First-principles data

PBEsol gives a neutral vacancy on the Ge sublattice (V_Ge) (site 5 of 9) in ordered Ge0.9Sn0.1 (R3m, No. 160) (30-atom cell) a mean outward NN displacement Δr around the defect of -0.373 Å and a maximum change in position of a host atom of 0.543 Å. PBE predicts that a neutral vacancy on the N sublattice (V_N) (site 2 of 8) in ordered Ge1.5Si1.5N4 (Cc, No. 9) (28-atom cell) has a mean outward NN displacement Δr around the defect of -0.022 Å and a maximum change in position of a host atom of 0.190 Å. PBE gives a neutral vacancy on the Ga sublattice (V_Ga) (next to 3 As and 1 Sb) in ordered GaAs0.5Sb0.5 (Pmm2, No. 25) (24-atom cell) a mean outward NN displacement Δr around the defect of -0.341 Å and a maximum change in position of a host atom of 0.861 Å. r²SCAN gives a neutral vacancy on the Ga sublattice (V_Ga) (next to 2 As and 2 P) in Ga3As2P (I-4m2, No. 119) (30-atom cell) a mean outward NN displacement Δr around the defect of -0.162 Å and a maximum change in position of a host atom of 0.253 Å.